Simulation summary

We ran band alignment in G0W0 (on r²SCAN's bands) on the (010) surface plane of BiNbO₄ in Pnna (remark: about 2.0 eV less on a face of like energy) and found that its G0W0 conduction band offset relative to GaAs for the most stable surface is 2.44 eV.